DFT results

Calculations on the reaction Ir(C2H4)2(Cp)* → Ir(C2H4)2* + (Cp)* on Ir(211) precovered with 7.7 O per nm² (periodic surface cell of 1.82 square nanometres) with rev-vdW-DF2 (remark: this method missed its lab check on clean surfaces' barriers; the barrier may be too high, as the path starts above the reactants' lowest state; a lower path may have been missed; any barrier to entering the layer is left out; DFT didn't follow the whole path) yield an energy of the transition state relative to the gas-phase reactant of -0.68 eV. With optB88-vdW//rev-vdW-DF2, we obtain for the reaction Ru(C6H6)(chd)* → Ru(cyclo[CH2CHCHCHCHCH])(C6H6)* + H* on Ru(0001) precovered with 7.5 CO per nm² (1.59 nm² cell, chd: 1,3-cyclohexadiene) (remark: the same calculation in rev-vdW-DF2 missed its lab check on clean surfaces' barriers; any barrier to entering the layer is left out) an energy of the transition state relative to the gas-phase reactant of -1.00 eV.